Simulation summary

Task: estimate the r²SCAN+rVV10 result for the reaction Si(SiH3)4(g) → Si(SiH3)3* + SiH3* (dissociative adsorption) at neighbouring atoms of two dimers in one row (bare Si and bare Si) on otherwise H-covered Si(001)-2×1 (2.36 nm² cell).
Answer: Si-Si distance at the transition state (a bond that the reaction forms, shorter of two) 2.54 Å, Si-Si distance at the transition state (a bond that the reaction forms, longer of two) 3.00 Å, d(Si–Si) at the TS (bond cleaved) 2.45 Å and lower bound on the imaginary frequency of the transition state 295 cm^-1